Computed values

| crystal | space group | method | result |
|---|---|---|---|
| TaMnNiPt | Pmmm | r2SCAN | nearest neighbours (Ni–Pt) 2.66 Å; nearest neighbours (Ta–Mn) 2.66 Å |
| ScMoGe | Pnma | r2SCAN | nearest neighbours (Mo–Ge) 2.59 Å; nearest neighbours (Sc–Ge) 2.78 Å |
| AuSn | Fddd | r2SCAN | nearest neighbours (Au–Sn) 2.82 Å |
| Li$_{2}$CrVS$_{4}$ | C2/m | r2SCAN | nearest neighbours (Cr–S) 2.42 Å; nearest neighbours (V–S) 2.43 Å; nearest neighbours (Li–S) 2.58 Å |
| Fe$_{2}$HBr$_{6}$ | P-1 | r2SCAN+U+rVV10 | nearest neighbours (H–Br) 1.50 Å; nearest neighbours (Fe–Br) 2.28 Å |
| Rb$_{2}$LiDyCl$_{6}$ | P2$_{1}$/c | r2SCAN+rVV10 | nearest neighbours (Li–Cl) 2.54 Å; nearest neighbours (Dy–Cl) 2.61 Å; nearest neighbours (Rb–Cl) 3.34 Å |
| In$_{5}$Sn$_{2}$Bi$_{5}$ | C2/m | r2SCAN+rVV10 | nearest neighbours (In–In) 3.14 Å; nearest neighbours (Sn–Bi) 3.15 Å; nearest neighbours (In–Bi) 3.22 Å |
| KNa2SmI6 | R3 | r2SCAN+rVV10 | nearest neighbours (Sm–I) 3.09 Å; nearest neighbours (Na–I) 3.13 Å; nearest neighbours (K–I) 3.38 Å |
| Mg$_{4}$IrPtAl$_{2}$ | P-6m2 | r2SCAN | nearest neighbours (Ir–Al) 2.50 Å; nearest neighbours (Pt–Al) 2.50 Å; nearest neighbours (Mg–Ir) 2.84 Å; nearest neighbours (Mg–Mg) 2.86 Å |
| C$_{24}$H$_{30}$Co$_{2}$N$_{4}$O$_{16}$ | P-1 | r2SCAN+rVV10 | nearest neighbours (H–O) 0.98 Å; nearest neighbours (H–C) 1.08 Å; nearest neighbours (C–O) 1.24 Å; nearest neighbours (N–C) 1.34 Å; nearest neighbours (C–C) 1.38 Å; nearest neighbours (Co–O) 2.05 Å |
| YSc2Fe | P21/m | r2SCAN | nearest neighbours (Sc–Fe) 2.71 Å; nearest neighbours (Y–Fe) 2.77 Å |
| NbNiPt$_{5}$ | P4/mmm | r2SCAN | nearest neighbours (Ni–Pt) 2.50 Å; nearest neighbours (Nb–Pt) 2.77 Å; nearest neighbours (Pt–Pt) 2.77 Å |
| YAgAl$_{3}$ | I-4m2 | r2SCAN | nearest neighbours (Al–Al) 2.49 Å; nearest neighbours (Ag–Al) 2.61 Å; nearest neighbours (Y–Al) 3.20 Å |
| PbCPH$_{6}$Cl$_{3}$ | Pm | r2SCAN+rVV10 | nearest neighbours (C–H) 1.09 Å; nearest neighbours (P–H) 1.39 Å; nearest neighbours (H–Cl) 2.42 Å; nearest neighbours (Pb–Cl) 2.76 Å |
| Y11Fe4Ga9 | Cmmm | r2SCAN | nearest neighbours (Fe–Ga) 2.79 Å; nearest neighbours (Y–Fe) 2.79 Å; nearest neighbours (Y–Ga) 3.03 Å |
| Na$_{3}$TlCl$_{4}$ | Pmmm | r2SCAN+rVV10 | nearest neighbours (Na–Cl) 2.71 Å; nearest neighbours (Tl–Cl) 2.96 Å |